According to PBEsol+D3(BJ)-ATM, Mg2Sc2N2SO [I4/mmm] has a harmonic mean of the directional hole effective masses of 0.313 m_e, a G_Hill of 114.7 GPa, an aggregate Young's modulus Y (VRH) of 277.7 GPa, a frequency of the highest optical mode at Γ in the computed cell of 590.6 cm^-1, a Poisson's ratio from the Hill-averaged bulk and shear moduli of 0.210 and a polycrystalline longitudinal sound velocity of 9.146 km/s. At the rVV10 level, SSe3SnV [Cm, No. 8] (constrained to the ZrSnSSe3 lattice) shows a net magnetization of 0.17 μB per atom.